Simulation summary

a-InGaZnO4 (low density, 5.53 g/cc), O atom (bonded to 1 In, 1 Ga and 2 Zn; 2.90 Å from the defect) at an O vacancy holding one H (charge -1; as H on metal; the missing O was bonded to 1 Ga and 3 Zn; nearest metals Zn at 2.0 Å, Ga at 2.2 Å, Zn at 2.5 Å, Zn at 2.5 Å and Zn at 2.7 Å)
functional: DFT-r2SCAN
remark: not checked against measurements; a learned potential made the glass; it may ionize in a larger cell; metals trap two of the electrons, and in HSE06 such forms are almost never as stable as charge +1; without the cell's charged background, about 0.2 eV higher per unit of positive charge; with the core hole its sign may differ
initial-state ΔBE(O 1s) vs. the O mean in the defect-free film: 0.37 eV
initial-state oxygen 1s core-electron binding energy minus that of the same atom without the defect: -0.39 eV